Calculated properties

[DFT-PBEsol] cubic TaTi3Rh4Cu16 (space group P-43m): formation enthalpy = -0.17 eV/atom
[PET-OMat-S (machine-learned potential)] tetragonal Fe5CoNi4 (space group P4/mmm): formation enthalpy = -0.04 eV/atom
[PET-OMAD-S (machine-learned potential)] trigonal potassium bismuth sulfide (KBiS2) (space group P-3m1): formation enthalpy = -0.81 eV/atom
[DFT-r2SCAN] cubic MnRhCoGa (space group F-43m): formation enthalpy = -0.45 eV/atom
[DFT-HSE06] Ca2BiF (space group P4/nmm): formation enthalpy = -2.08 eV/atom
[DFT-PBEsol] Al3GaAs3Sb (space group Cm): formation enthalpy = -0.30 eV/atom
[AM05] trigonal HfTa3Mn8 (space group P3m1) (remark: doubtful: it includes the strain energy of another functional's geometry): formation enthalpy = -0.17 eV/atom
[rVV10] monoclinic NiNb2S6 (space group C2/m): formation enthalpy = -0.95 eV/atom